Simulation summary

Q: What does r²SCAN+rVV10 give for a film of TiSi(001) on LaCuO2(01-12)?
A: The minimum distance across the interface d_min is 1.82 Å and the interface dipole is 1.18 eV.